First-principles data

r2SCAN meta-GGA gives O vacancy with added Se near the amorphous SiO2/amorphous InGaZnO4 interface (0.8 Å into the amorphous InGaZnO4 from interface 1) (remark: one site in one model; a metastable level in HSE06; the glass itself may hold the carrier; the same calculation in HSE06 missed its lab check) a +2/+1 CTL referenced to the VBM of amorphous InGaZnO4 of 1.17 eV and a +1/0 CTL referenced to the VBM of amorphous InGaZnO4 of 0.89 eV.

HSE06 hybrid DFT predicts that N_O near the a-Al2O3/a-InGaZnO4 interface (2.7 Å into the amorphous InGaZnO4 from interface 2, at a site bonded to 1 Ga + 2 In + 1 Zn) (remark: one site in one model; a metastable level; the glass itself may hold the carrier; includes a wider rearrangement of the stack; this method missed its lab check) has a +2/+1 CTL referenced to the VBM of amorphous InGaZnO4 of 2.10 eV, a trap depth below the conduction band of amorphous InGaZnO4, +2/+1 transition of 0.52 eV, a +2/+1 CTL referenced to the VBM of amorphous Al2O3 of 2.00 eV and a trap depth below the conduction band of amorphous Al2O3, +2/+1 transition of 3.44 eV.